Compound; Case; Method; Remark; Hf 4f7/2 core-level binding energy (CLBE, from the surface's pre-adsorption vacuum level, aligned to one measured peak) [eV]
bare monoclinic HfO2(-111); "surface Hf atom (bonded to 6 O, and to Cl of the adsorbate; 1.3 Å below the adsorbate-free surface's top heavy atom; one of 4 alike) beside reacted GeCl4 (split into Cl3Ge (on Hf and O) and Cl (on Hf)), coverage 0.76 per nm²"; HSE06 ΔSCF on r2SCAN+rVV10 geometries; "its lab check passed, but had no case like this; its calibration, in a metal, may not carry over; other products may be lower; less sure for a transition metal in a compound"; 21.66